DFT results

Task: estimate the PBEsol ΔSCF on r2SCAN+rVV10 geometries result for a C atom (in C5H15N2Si; bonded to 3 H and N; one of 4 alike) of the adsorbed product of the step O-H* + SiMe2(NMe2)2 → O-SiMe(NMe2)2* + CH4 on low-cristobalite SiO₂ (101) facet terminated by single silanols at 4.9/nm² (coverage = 0.61/nm2) (remark: its lab check passed, but had no case like this; the product may have lower forms).
Answer: C 1s binding energy (referenced to the vacuum level of the adsorbate-free surface, calibrated to one measured line) 291.05 eV

Task: estimate the RPBE result for a 6-atom Cu cluster on bare β-Mo₂N(001) (lowest-energy isomer identified, without surface reaction) (remark: the same calculation in r2SCAN+rVV10 missed its lab check; the flat form isn't level).
Answer: average adatom–adatom binding energy per atom of the cluster, isolated-adatom reference (positive = attractive) 0.11 eV, energy required to detach a single atom from the cluster onto the bare surface as an isolated adatom -0.04 eV, energy per metal atom referenced to the bulk phase of the metal 0.30 eV, average binding energy per atom of the supported cluster, free-atom reference (positive = bound) 2.74 eV and E_3 + E_3 − EN (adsorbed clusters, N the total number of atoms) 0.65 eV

Task: estimate the transition-state theory on HSE06-D3(BJ)//r2SCAN+rVV10 (no better than guessing on published processes) result for the initial uptake of trichloro(cyclopentadienyl)hafnium with no inhibitor on amorphous Si3N4 with 4.3 NH2 and 4.3 NH per nm² versus amorphous SiO2 with 4.1 OH per nm² (precursor at 10 Pa) (remark: r2SCAN+rVV10 missed its lab check on sticking probabilities; first steps on ideal surfaces, not a film's selectivity; one patch of a glass that a learned potential made; the slab has a lower form; this approach missed its lab check on selectivity; uptake on SiO2 may be too low).
Answer: decadic logarithm of the uptake rate ratio r(Si₃N₄)/r(SiO₂) at 150 °C 0.4, decadic logarithm of the uptake rate ratio r(Si₃N₄)/r(SiO₂) at 250 °C 1.2 and decadic logarithm of the uptake rate ratio r(Si₃N₄)/r(SiO₂) at 350 °C 1.4

Task: estimate the r2SCAN+rVV10 result for one CO2 molecule in borophosphosilicate glass (Si₂₈B₆P₄O₇₅, B:P:Si = 3:2:14) (one cell's bottleneck, 8 Si/1 B/2 P/11 O ring, center 1.85 Å from nearest pristine-glass atom, min. contact 2.52 Å (C–O)) (remark: not checked against measurements; the glass is a bond-switching model).
Answer: ETS − E_gas for permeation (TS: highest point of the easiest path through the glass, gas: free-gas reference state) 0.31 eV, migration barrier from the lowest-energy site to the highest saddle point on the most favorable path through the glass 0.72 eV and ZPE correction to the permeation barrier 0.04 eV

Q: What does ωB97M-V/SMD//B3LYP-D4 give for TS3 for Si–O cleavage by HF in the SiO₂ cluster model Si(OH)₃-OSi(OH)₃ in aqueous solution (3 further explicit waters, etchant at 1 mol/L, associative path; at this point: Si-O breaks)?
A: The Wiberg bond index of the Si–O bond to the leaving group is 0.21, the q_IAO(central Si) is 1.97 e and the IAO atomic charge on the departing O atom is -0.89 e.

Task: estimate the RPBE//rev-vdW-DF2 result for the reaction CH₃* + O* → CH₂* + OH* on the Ru(101̄1) surface.
Answer: ΔE‡ from the separately adsorbed reactants 1.44 eV

Task: estimate the harmonic transition-state theory on RPBE//rev-vdW-DF2 result for the splitting of surface-bound NH into adsorbed hydrogen and nitrogen atoms on Al/Ni-terminated NiAl(110).
Answer: log10 k_fwd (s⁻¹) at 200 °C -4.4, log10 k_fwd (s⁻¹) at 300 °C -1.3, log10 k_fwd (s⁻¹) at 400 °C 0.9 and log10 of the backward rate constant in site⁻¹ s⁻¹ at 300 °C and unit coverages 2.4

Task: estimate the PBE0-D3(BJ)/SMD//B3LYP-D4 with no outer waters result for the aqueous equilibrium [Hg(H2O)6]²⁺ + SO4²⁻ ⇌ [Hg(SO4)(H2O)5] + H2O (ligand, in any protonation state: sulfate) (remark: the same calculation in ωB97M-V/SMD missed its lab check; the method's mean absolute error on like measurements is 8.8 log units).
Answer: log10 of the association constant at 25 °C 11.4

Task: estimate the HSE06 on r2SCAN+rVV10 geometries result for a proton bound to O at the 180° domain wall on (100) in polar orthorhombic (Pca21) ZrO2 (with the tetragonal pattern kept and the polar layers in register, charge +1, defect at (0.25, 0.75, 0.25) of the non-polar parent's cell, 3-fold O site, one defect per 51 Å² of wall, wall moving with oxygen staying in its cation tetrahedron) (remark: not checked against measurements; depends on the cell's width).
Answer: intrinsic domain-wall motion barrier (no defect) for the same wall area 0.210 eV

Task: estimate the PBEsol ΔSCF on r2SCAN+rVV10 geometries result for a C atom (in C2H5; bonded to 2 H and C, and to Si of the surface) of reacted C2H4 (turned into C2H5 (with H from the slab, on Si)) on Si(110), with one H on each top Si atom (coverage 0.80 per nm²) (remark: not checked against measurements; other products may be lower).
Answer: BE(C 1s) − BE(C 1s, C bonded to 2 H and C in C₂H₄ gas) -2.29 eV

Task: estimate the HSE06 ΔSCF on r2SCAN geometries result for an O atom (neighbours Ga at 1.93 Å (which has 4 O), Zn at 1.97 Å (4 O), Ga at 2.01 Å (5 O), Zn at 2.19 Å (5 O)) in a-In–Ga–Zn–O with cation ratio In:Ga:Zn = 2:1:3 (defect-free, melt-quenched sample 2) (remark: not checked against measurements; a learned potential made the glass).
Answer: O 1s binding energy relative to the average for oxygen in the defect-free film 0.49 eV

Q: What does B3LYP-D4/C-PCM give for the second transition state in the aqueous cleavage of the Si-O bond of SiF3-OSi(NH2)3 (a cluster model of silicon oxynitride) by HF with H3O⁺ (3 further explicit waters, etchant at 1 mol/L, its parts already together, associative path; at this point: Si-O forms)?
A: The interatomic distance r(Si-O) for the bond to the departing group is 1.678 Å, the abs(ν_imag) is 76 1/cm, the forming Si–O bond distance is 3.071 Å and the ∠(incoming group···central atom–leaving group) is 73 °.